Simulation summary

According to PBE0-D3(BJ)//ωB97X-D3(BJ), the gas-phase ion-pair formation e⁻ + Zn(MeCp)2 → Zn(MeCp)⁺ + MeCp⁻ + e⁻ (remark: not checked against measurements) has a 0 K thermochemical threshold energy of 8.29 eV.

According to CCSD(T)//ωB97X-D3(BJ), S⁻ production by DEA to gas-phase MoSCl4 with MoCl4 as the neutral fragment (remark: not checked against measurements; some of this molecule's thresholds have a large triples correction) has a 0 K thermochemical threshold energy of 0.91 eV.

According to PBE0-D3(BJ)//ωB97X-D3(BJ), the gas-phase electron-impact dissociative ionization MoI4 + e⁻ → I⁺ + MoI3 + 2e⁻ (remark: not checked against measurements; includes a large, rough spin-orbit shift) has a 0 K thermochemical threshold energy of 12.70 eV.

At the r2SCAN-D4//ωB97X-D3(BJ) level, dissociative electron attachment to gas-phase MnBr(CO)2 producing MnBr(CO)⁻ and CO (remark: not checked against measurements) shows a 0 K thermochemical threshold energy of -0.65 eV.

At the PBE0-D3(BJ)//ωB97X-D3(BJ) level, the gas-phase electron-impact dissociative ionization e + SnH(CF3) → Sn(CF3)⁺ + H + 2e (remark: not checked against measurements) shows a 0 K thermochemical threshold energy of 10.20 eV.

At the ωB97M-V//ωB97X-D3(BJ) level, the gas-phase dissociative ionization e⁻ + AcOEt → CH3CHOC(O)CH3⁺ + H + 2 e⁻ (parent molecule: ethyl acetate) shows a 0 K thermochemical threshold energy of 10.68 eV.

According to ωB97M-V//ωB97X-D3(BJ), the gas-phase dissociative ionization e⁻ + nPrCOOH → CH3CH2CHC(O)OH⁺ (rearranged) + H + 2 e⁻ (parent molecule: butyric acid) has a 0 K thermochemical threshold energy of 10.57 eV.

At the CCSD(T)//ωB97X-D3(BJ) level, the gas-phase electron-impact dissociative ionization e + FeF2(CO) → FeF(CO)⁺ + F + 2e (remark: not checked against measurements) shows a 0 K thermochemical threshold energy of 12.89 eV.